Calculated properties

Be2Ge2P3Sb (space group C2), in the unit cell of Be2Ge2P3As
functional: DD-r2SCANH
calculated smallest direct gap: 1.322 eV

Fe2RuZn3 (space group P4/mmm)
functional: DFT (PBEsol)
energy of formation: 0.10 eV per atom

BaSrSnGe (space group Amm2)
functional: MS-B86bl
volume: 35.0 Å³ per atom

MgAgInSn (space group Cm)
functional: HSE06 hybrid DFT
remark: doubtful: it includes the strain energy of another functional's geometry
energy of formation: -0.04 eV per atom